{"compound": "slab model of the orthorhombic Pca21 ZrO2 (100) surface (free-standing, 6 cation layers)", "system": "c-axis polarization, clean 1×2 cell, 1 substitutional Y on Zr and 1 interstitial H per 51 Å² cell, dopants in the second layer of cations", "method": "r²SCAN+rVV10", "remark": "not checked against measurements; the doped film is only metastable; includes a move of the H to the surface; the k-mesh can miss a band edge", "depth of the valence band maximum below the vacuum level of the face near the dopants [eV]": 6.19, "ionization energy at the surface far from the dopants [eV]": 7.58, "electron affinity (E_vac − EC), near-dopant face [eV]": 2.83, "χ (surface far from the dopants) [eV]": 4.21, "calculated VBM–CBM gap (counting any surface states) [eV]": 3.4}
{"compound": "antipolar Pbca HfO2 (211) slab in vacuum (5 cation layers)", "system": "indices w.r.t. 10.0×5.2×5.0 Å cell, O swapped for 2 F on both sides, 4× per side per 89 Å²", "method": "r²SCAN+rVV10", "remark": "the same calculation in HSE06 missed its lab check; the k-mesh can miss a band edge", "bulk-referenced ionization potential (average of the two surfaces) [eV]": 8.37}
{"compound": "antipolar Pbca Hf0.5Zr0.5O2 (001) slab in vacuum (6 cation layers)", "system": "clean film at a biaxial strain of +3%, Hf planes alternating with Zr planes, indexed to a 10.0 × 5.2 × 5.1 Å bulk cell", "method": "one-shot HSE06 on r²SCAN+rVV10 orbitals and geometries", "remark": "not checked against measurements; it may have no barrier to the lower form; only metastable; the k-mesh can miss a band edge", "E_vac − E_VBM at the surface with the higher E_vac [eV]": 8.86, "depth of the valence band maximum below the lower of the two surface vacuum levels [eV]": 8.70, "electron affinity χ on the side with the higher vacuum level [eV]": 3.62, "electron affinity (EA) on the lower-vacuum-level side [eV]": 3.46}
{"compound": "a free-standing (10-10) film of 4 cation layers cut from hexagonal (P-3m1) La2O3", "system": "indexed on a 3.9 × 3.9 × 6.1 Å cell, 2×1 cell, with 2 HF taken up on each face per 48 Å² cell", "method": "r²SCAN+rVV10", "remark": "the same calculation in HSE06 missed its lab check; sensitive to the arrangement of H; the k-mesh can miss a band edge", "bulk-referenced ionization potential (average of the two surfaces) [eV]": 6.00}